SbB$_3$N$_3$ (P3, no. 143) | HSE06 hybrid DFT | computed smallest valence-to-conduction band separation at the same k-point 1.44 eV
HgP$_2$ (Pna2$_1$, no. 33), temperature: 600, bands: hse06, carriers: holes, doping: 19 | strained cells' levels (r²SCAN, without spin-orbit coupling) | deformation potential E$_{def}$ of the valence band 2.0 eV
RuB(110) surface (I4$_1$md, no. 109) | r2SCAN meta-GGA | surface energy σ 2.70 J/m^2
CsAlSeS (P2$_1$/c, no. 14), temperature: 300 | r2SCAN meta-GGA | phonon thermal conductivity along the c axis at 300 K from r2SCAN Boltzmann transport calculations 2.10 W/m-K
Ba$_3$Ir (Cmcm, no. 63) | r2SCAN meta-GGA | transport spin polarisation P$_t$ (negative for minority spin) 0.00 % | minimum plasma frequency over all directions 1.89 eV | maximum directional plasma frequency ω$_p$,max 3.47 eV | ρ$_{0λ}$ 27.2 10⁻¹⁶ Ω m² | best-axis ρλ product 16.4 10⁻¹⁶ Ω m² | resistivity × electron MFP, worst axis 48.0 10⁻¹⁶ Ω m²
IrB (F-43m, no. 216) | HSE06+D3 | magnetization M 0.00 μB/atom
TmSiO (R-3m, no. 166) | Meep, on r²SCAN with the gap of HSE06 | WGP ER (λ = 365 nm) 19.7 dB | wire-grid transmission for the passed polarisation at 365 nm 70 %
Cs$_2$LaS$_2$ (R-3m, no. 166) | vdW-DF3-opt2 | computed bandgap energy 0.00 eV